As measured, Si3N4 (amorphous) has a band gap of 5.0 eV (298 K). When willemite-II Si<sub>3</sub>N<sub>4</sub> is calculated with mBJ, the computed largest E<sub>g</sub> near the Fermi energy is 5.437 eV and the computed HOMO-LUMO gap is 5.437 eV.

We ran PBEsol on neutral tungsten on the molybdenum site in ordered W<sub>0.5</sub>Mo<sub>0.5</sub>O<sub>3</sub> in P4mm, No. 99 (32-atom host supercell) and found that its computed largest E<sub>g</sub> near the Fermi energy is 0.240 eV and its computed HOMO-LUMO gap is 0.240 eV.